L1₂-ordered Pt<sub>3</sub>Ag, substitutional Zr on the Ag site, on 1 of 8 sublattice sites by r2SCAN → substitution energy -4.70 eV
Ta<sub>4</sub>Au (010) (space group Fmmm, orthorhombic), 9.0 Å thick film by PBEsol → density of states within about 0.2 eV of the Fermi level 0.825 states/eV per atom
W2PtPd3 (space group Pmm2), (110) surface, 6.8 Å film by r2SCAN → density of states within about 0.2 eV of the Fermi level 0.721 states/eV per atom
Pd<sub>5</sub>Sn<sub>2</sub> (space group C2/c, monoclinic), substitutional Bi on the Sn site, on 1 of 8 sublattice sites by r2SCAN → lattice constant a 8.707 Å, lattice constant b 12.56 Å, lattice constant c 5.713 Å, mean distance from the doped site to its 10 nearest neighbours 2.830 Å, change in volume per atom 0.683 %